Crystal  Symmetry  System  Theory  Result
In2Al6As7Bi  P3m1  -  r²SCAN  E_form -0.44 eV per atom
In5Ga3Te4Se4  P3m1  -1.5% biaxial strain in the (0001) plane  rev-vdW-DF2  strain energy per atom 3.225 meV per atom; mean in-plane normal stress in the tension-positive convention -1.058 GPa
Fe3CoNi8  C2/m  -  MACE-MPA-0 (machine-learned potential)  GH 101.1 GPa; aggregate Young's modulus Y (VRH) 260.7 GPa; VRH Poisson's ratio 0.289; polycrystalline longitudinal sound velocity 6.290 km s⁻¹; transverse sound velocity vt of the polycrystalline aggregate 3.426 km s⁻¹; elastic Debye temperature θD 508.9 K
In3PAsSb  P3m1  -  PET-OMat-S (machine-learned potential)  cell volume per atom 30.8 A^3/atom
MnNiZn6  I4/mmm  at 12 GPa  r2SCAN+rVV10  average DOS within approximately ±0.4 eV of the Fermi level 0.311 states/eV per atom; largest local spin magnetic moment μ_spin 3.112 Bohr magnetons
ZrTa3Pt2Ge4  Cm  -  PBEsol  calculated E_gap 0.00 eV
SrCaZr2O6  P4/mmm  -  r²SCAN  calculated Eg (direct) 3.948 eV
Ag3P11  Cm  at 1.5 GPa  PBEsol  conduction-band effective mass 0.45 mₑ